aqueous half-reaction [SbOF(OH)4]²⁻ + 2 H⁺ + 2 e⁻ ⇌ [SbF(OH)4]²⁻ + H2O | DLPNO-CCSD(T)/CBS//B3LYP-D4 plus ωB97M-V/SMD solvation with no outer waters (remark: the same calculation in ωB97M-V/SMD missed its lab check; the method's mean absolute error on like measurements is 0.29 V) | E°_red (vs. SHE): 0.23 V
hydrogen interstitial in low-density a-InGaZnO4 with a density of 4.75 g cm⁻³, mean of the values at the individual sites | DD-PBE0 + transition-state theory with r²SCAN prefactors (remark: a learned potential made the glass; not checked against measurements) | log10(k/s⁻¹) for the lowest-barrier proton transfer between O atoms at 100 °C, q = +1: 3.2 | log10(k/s⁻¹) for the lowest-barrier proton transfer between O atoms at 250 °C, q = +1: 5.8 | log10(k/s⁻¹) for the lowest-barrier proton transfer between O atoms at 400 °C, q = +1: 7.4
alpha-quartz SiO2 in #154, substitutional Ga impurity at the Si site next to H at an interstitial site, spin magnetic moments of 0 and 1 μB in charge states 0 and -1, respectively | r²SCAN (remark: it has rearranged away from the named sites; one charge is never the lowest (negative U); one vibration describes it poorly; from an extrapolated curve; such barriers missed their lab check, and real ones can be far lower) | classical electron trapping barrier from configuration-coordinate potential energy curves, defect charge 0 before capture: 1.10 eV | Marcus activation energy for electron capture by the defect in charge state 0: 0.50 eV | Marcus barrier height for hole trapping at the defect with charge -1: 1.35 eV
vacuum-separated Hf0.5Zr0.5O2 (011) slab containing 12 cation planes and constructed from the non-centrosymmetric orthorhombic structure (space group Pca2_1), polarization along c, alternating Hf and Zr planes, 1×2 supercell, 1 O²⁻ moved from the negative to the positive surface per 75 Å² cell | LDA on r²SCAN+rVV10 geometries (remark: not checked against measurements; rough, as the bare film leaves this phase) | reaction energy per pair of charges placed on the surfaces, relative to the clean slab (negative if favourable): 1.054 eV
ZrO2:(Gd,F) in the polar Pca2₁ phase, 3.12% cation-site Gd and 1.56% anion-site F, stress-free, single Zr31GdO63F special quasirandom structure, collective polarization reversal through the Pbcm intermediate with oxygen crossing the cation planes | r²SCAN (remark: not checked against measurements) | energy barrier for polarization reversal: 139.4 meV per formula unit | total energy change on polarization reversal with the dopant configuration frozen: -0.1 meV per formula unit | spontaneous polarization Ps (half the switched charge along c): 66.9 μC cm⁻²
O interstitial at the asymmetric Σ75 (3 -4 0)/(2 -11 10) GB (θ = 52.2°) in CsCl-structured NiAl, site ranked 17 of 141 by stability with a machine-learned interatomic potential (1 = most stable), 0.81 solute atoms/nm² | r²SCAN (remark: may depend on the cell's size) | min. O-Al interatomic distance, d_min: 1.79 angstrom | Voronoi cell volume of the O solute: 10.0 Å^3
Hf0.5Zr0.5O2:(La,F) in the polar Pca2₁ phase, 6.25% cation-site La and 3.12% anion-site F, zero stress, one Hf15Zr15La2O62F2 special quasirandom structure (SQS) | HSE (remark: not checked against measurements) | B_VRH: 198 GPa | arithmetic mean of the Voigt and Reuss shear moduli: 101 GPa
*CH3N(CH3)CH2CN(CH3)CH3 → *CH3N(CH2)CH2CN(CH3)CH3 + *H over Ni(111) | harmonic transition-state theory on RPBE//rev-vdW-DF2 | log10 k_fwd (s⁻¹) at 200 °C: 4.3 | log10 k_fwd (s⁻¹) at 300 °C: 5.8 | log10 k_fwd (s⁻¹) at 400 °C: 6.9 | log10 kb (s⁻¹ per site, unit coverages) at 300 °C: 5.8
the reaction Mo((CH3)3CN)2(N(CH3)2)2* → Mo((CH3)3CN)2(N(CH3)2)* + N(CH3)2* on Mo(111) | RPBE//rev-vdW-DF2 (remark: this method puts whole depositions too far uphill) | ΔE_rxn (species adsorbed separately): -2.56 eV
bilayer of WSSe (S-W-Se from the bottom) on MoSSe (S-Mo-Se from the bottom) in AbA BcB stacking, stacking sequence read from the bottom up, capital letters denote anions, lattice-matched by strain | optB86b-vdW (remark: not checked against measurements) | Ev vs. top-surface vacuum level: -4.671 eV | CBM vs. vacuum (top surface): -3.514 eV
third intermediate in the aqueous cleavage of the Si-O bond of SiF3-OSi(OH)2F (a cluster model of SiO2) by water, 3 further explicit waters, in pure water, associative path; at this point: adduct | ωB97M-V/SMD//B3LYP-D4 | Wiberg bond index of the Si–O bond to the leaving group: 0.36 | intrinsic atomic orbital (IAO) charge on the Si center: 2.04 e | net atomic charge of the leaving O from IAO population analysis: -0.88 e
gaseous SiCl2, name: silicon dichloride | binary-encounter-Bethe (BEB) theory on Hartree-Fock orbitals with an ωB97M-V threshold (remark: not checked against measurements) | incident electron energy at maximum ionization cross section: 66 eV